Q: What does PET-OMat-S (machine-learned potential) give for ordered PtSn₀.₅Ge₀.₅Se [P2₁]?
A: The aggregate shear-wave velocity VS is 2.283 km s⁻¹ and the Debye temperature (elastic) is 278.2 K.

Task: estimate the DFT (PBEsol) result for the Fe-Co compound Fe₆Co [R3̄].
Answer: aggregate shear-wave velocity VS 3.424 km s⁻¹ and Debye temperature (elastic) 512.5 K

Task: estimate the PET-MAD-S 1.6 (machine-learned potential) result for the indium hafnium zirconium nitride InHf₃Zr₂N₄ [Cm].
Answer: aggregate shear-wave velocity VS 2.869 km s⁻¹ and Debye temperature (elastic) 390.3 K

Q: What does DFT (PBEsol) give for ordered In₀.₇₅Ga₀.₂₅P₀.₅Sb₀.₅ [Amm2]?
A: The aggregate shear-wave velocity VS is 2.253 km s⁻¹ and the Debye temperature (elastic) is 245.4 K.

Q: What does PET-OMat-S (machine-learned potential) give for ordered Zr₀.₅Ti₀.₅TaGe [Cmcm]?
A: The aggregate shear-wave velocity VS is 2.283 km s⁻¹ and the Debye temperature (elastic) is 290.8 K.

Q: What does DFT (PBEsol) give for ordered AgGa₂AsSe₁.₅S₀.₅ [C2]?
A: The aggregate shear-wave velocity VS is 2.117 km s⁻¹ and the Debye temperature (elastic) is 247.7 K.

Task: estimate the MACE-MPA-0 (machine-learned potential) result for the cesium rubidium osmium oxide CsRbOsO₄ [I4̄].
Answer: aggregate shear-wave velocity VS 0.884 km s⁻¹ and Debye temperature (elastic) 98.65 K

Task: estimate the DFT (r2SCAN) result for the V-Sn compound VSn₂ [P6₂22].
Answer: aggregate shear-wave velocity VS 2.696 km s⁻¹ and Debye temperature (elastic) 330.2 K